Simulation summary

* copper gold telluride (CuAu₂Te₄) (space group C2/m, #12), (110) surface, 7.9 Å film: r2SCAN density of states within about 0.2 eV of the Fermi level 0.368 states/eV per atom
* intermetallic Ti₃NbCo₈ (space group Cm, #8), zirconium dopant on a titanium site (next to 12 Co and 4 Ti), 1 in 9: HSE06 (remark: doubtful: it includes the strain energy of another functional's geometry) substitution energy -0.1 eV
* Rh3Pd (space group P4/mmm): PBEsol density of states within about 0.2 eV of the Fermi level 1.453 states/eV per atom, mean Fermi velocity 3.621 10⁵ m/s
* NO₂Zr₈ (space group P-3m1, #164), (10-10) surface, 11.7 Å film: PBEsol density of states within about 0.2 eV of the Fermi level 0.953 states/eV per atom
* intermetallic NiAuSn₄ (space group P2₁/c, #14), (010) surface, 12.7 Å film: SevenNet-l3i5 (machine-learned potential) surface energy 0.3 J/m2
* intermetallic Y₅PdCu₄ (space group P4/mmm, #123), neutral palladium-site vacancy, 40-atom cell: PBEsol density of states within about 0.4 eV of the Fermi level 0.761 states/eV per atom
* chromium boride (Cr₅B₆) (space group Cmmm, #65), nickel dopant on a chromium site (site 2 of 3), 1 in 20: r2SCAN (remark: doubtful: it includes the strain energy of another functional's geometry) substitution energy 0.7 eV
* Ca4Mg3 (space group R-3): BEEF-vdW density of states within about 0.4 eV of the Fermi level 0.904 states/eV per atom